{"formula": "orthorhombic (Pca2_1) Hf0.5Zr0.5O2(001) ferroelectric capacitor with W(110) electrodes at zero bias", "case": "8 cation planes thick, ordered alloy, bcc W strained to fit the film, single domain, polarization counted from cubic fluorite, with Si in place of all the outermost cations at its top interface, polarized toward the top interface", "xc": "r²SCAN+rVV10", "remark": "not checked against measurements", "E⊥ in the film (normal to the film plane, negative if opposing P) [MV/cm]": -1.7}